DFT results

Task: estimate the r²SCAN result for Ca4HfTa3N8 [R-3m].
Answer: imaginary part of the interband dielectric function at 3 eV 5.4 and imaginary part of the interband dielectric function at 5 eV 2.7

Q: What does r²SCAN give for Y3Au4Al2 [C2/m]?
A: The imaginary part of the interband dielectric function at 0.5 eV is 63, the imaginary part of the interband dielectric function at 0.75 eV is 47, the imaginary part of the interband dielectric function at 1 eV is 37, the imaginary part of the interband dielectric function at 1.25 eV is 26, the imaginary part of the interband dielectric function at 1.5 eV is 22 and the imaginary part of the interband dielectric function at 2 eV is 14.

Task: estimate the r²SCAN result for Y3MgZn8 [R3m].
Answer: imaginary part of the interband dielectric function at 3 eV 8.6 and imaginary part of the interband dielectric function at 5 eV 7.8

Q: What does r²SCAN+rVV10 give for NiGeTe4 [P2/m]?
A: The imaginary part of the interband dielectric function at 0.5 eV is 41, the imaginary part of the interband dielectric function at 0.75 eV is 38, the imaginary part of the interband dielectric function at 1 eV is 34, the imaginary part of the interband dielectric function at 1.25 eV is 37, the imaginary part of the interband dielectric function at 1.5 eV is 29 and the imaginary part of the interband dielectric function at 2 eV is 15.

Q: What does r²SCAN give for MgHf4InC2 [P-6m2]?
A: The imaginary part of the interband dielectric function at 3 eV is 11 and the imaginary part of the interband dielectric function at 5 eV is 8.8.

Task: estimate the r²SCAN result for WMoRh4 [C2/m].
Answer: imaginary part of the interband dielectric function at 3 eV 32 and imaginary part of the interband dielectric function at 5 eV 8.8

Q: What does r²SCAN give for YPdPt4 [F-43m]?
A: The imaginary part of the interband dielectric function at 3 eV is 12 and the imaginary part of the interband dielectric function at 5 eV is 8.3.

Q: What does r²SCAN give for BaGaAsF [P4/nmm]?
A: The imaginary part of the interband dielectric function at 3 eV is 5.6 and the imaginary part of the interband dielectric function at 5 eV is 12.

Q: What does r²SCAN give for Sc4PdZnGa2 [R-3m]?
A: The imaginary part of the interband dielectric function at 3 eV is 13 and the imaginary part of the interband dielectric function at 5 eV is 10.

Q: What does r²SCAN give for La3B4 [Immm]?
A: The imaginary part of the interband dielectric function at 0.5 eV is 35, the imaginary part of the interband dielectric function at 0.75 eV is 26, the imaginary part of the interband dielectric function at 1 eV is 20, the imaginary part of the interband dielectric function at 1.25 eV is 16, the imaginary part of the interband dielectric function at 1.5 eV is 16 and the imaginary part of the interband dielectric function at 2 eV is 10.

Task: estimate the r²SCAN result for Mg3PtCu2 [P-3m1].
Answer: imaginary part of the interband dielectric function at 3 eV 5.8 and imaginary part of the interband dielectric function at 5 eV 3.7

Q: What does r²SCAN give for ZrIr4Zn2Sn [P4/mmm]?
A: The imaginary part of the interband dielectric function at 3 eV is 18 and the imaginary part of the interband dielectric function at 5 eV is 11.

Task: estimate the r²SCAN result for YNi5Zn7 [Imm2].
Answer: imaginary part of the interband dielectric function at 3 eV 12 and imaginary part of the interband dielectric function at 5 eV 5.7

Task: estimate the r²SCAN result for LaYInGa [P4mm].
Answer: imaginary part of the interband dielectric function at 0.5 eV 14, imaginary part of the interband dielectric function at 0.75 eV 31, imaginary part of the interband dielectric function at 1 eV 49, imaginary part of the interband dielectric function at 1.25 eV 42, imaginary part of the interband dielectric function at 1.5 eV 32 and imaginary part of the interband dielectric function at 2 eV 26

Task: estimate the r²SCAN result for MgPd5S [P4/mmm].
Answer: imaginary part of the interband dielectric function at 0.5 eV 19, imaginary part of the interband dielectric function at 0.75 eV 31, imaginary part of the interband dielectric function at 1 eV 37, imaginary part of the interband dielectric function at 1.25 eV 57, imaginary part of the interband dielectric function at 1.5 eV 48 and imaginary part of the interband dielectric function at 2 eV 20

Q: What does r²SCAN give for V2MnRu [Fm-3m]?
A: The imaginary part of the interband dielectric function at 0.5 eV is 90, the imaginary part of the interband dielectric function at 0.75 eV is 92, the imaginary part of the interband dielectric function at 1 eV is 37, the imaginary part of the interband dielectric function at 1.25 eV is 29, the imaginary part of the interband dielectric function at 1.5 eV is 32 and the imaginary part of the interband dielectric function at 2 eV is 28.

Q: What does r²SCAN give for CaNi2RhGa4 [R-3m]?
A: The imaginary part of the interband dielectric function at 3 eV is 8.1 and the imaginary part of the interband dielectric function at 5 eV is 8.7.

Q: What does r²SCAN give for Ni3Pt3Al2 [Pmmm]?
A: The imaginary part of the interband dielectric function at 0.5 eV is 23, the imaginary part of the interband dielectric function at 0.75 eV is 32, the imaginary part of the interband dielectric function at 1 eV is 45, the imaginary part of the interband dielectric function at 1.25 eV is 44, the imaginary part of the interband dielectric function at 1.5 eV is 39 and the imaginary part of the interband dielectric function at 2 eV is 30.

Q: What does r²SCAN give for La2Cu4GaAl [P-3m1]?
A: The imaginary part of the interband dielectric function at 3 eV is 7.9 and the imaginary part of the interband dielectric function at 5 eV is 6.5.

Task: estimate the r²SCAN result for LaPt3Si2 [C2/m].
Answer: imaginary part of the interband dielectric function at 3 eV 10 and imaginary part of the interband dielectric function at 5 eV 8.4

Task: estimate the r²SCAN result for LuRh [Pm-3m].
Answer: imaginary part of the interband dielectric function at 3 eV 6.0 and imaginary part of the interband dielectric function at 5 eV 14

Task: estimate the r²SCAN result for V2MnRh3 [Cmmm].
Answer: imaginary part of the interband dielectric function at 3 eV 27 and imaginary part of the interband dielectric function at 5 eV 8.0

Task: estimate the r²SCAN result for SrCaSi4 [P-3m1].
Answer: imaginary part of the interband dielectric function at 0.5 eV 0.33, imaginary part of the interband dielectric function at 0.75 eV 2.7, imaginary part of the interband dielectric function at 1 eV 4.1, imaginary part of the interband dielectric function at 1.25 eV 5.4, imaginary part of the interband dielectric function at 1.5 eV 7.4 and imaginary part of the interband dielectric function at 2 eV 13

Q: What does r²SCAN give for MgFe4P12 [Im-3]?
A: The imaginary part of the interband dielectric function at 0.5 eV is 28, the imaginary part of the interband dielectric function at 0.75 eV is 14, the imaginary part of the interband dielectric function at 1 eV is 7.2, the imaginary part of the interband dielectric function at 1.25 eV is 5.4, the imaginary part of the interband dielectric function at 1.5 eV is 6.0 and the imaginary part of the interband dielectric function at 2 eV is 8.6.